Simulation summary

| Compound | Case | Method | Q<sub>Bader</sub> of Hf (ground state) [e] | Atoms-in-molecules (AIM) charge on Hf with the core vacancy present and its charge counted [e] |
|---|---|---|---|---|
| surface-hydroxylated m-HfO<sub>2</sub>(-111) (2.3 OH_t and 2.3 OH_br per nm²) | surface Hf atom (bonded to 6 O, and to F of the adsorbate; 1.9 Å below the adsorbate-free surface's top heavy atom) beside intact adsorbed CH2F2, coverage 0.76 per nm² | r²SCAN on r²SCAN+rVV10 geometries | 2.65 | 2.80 |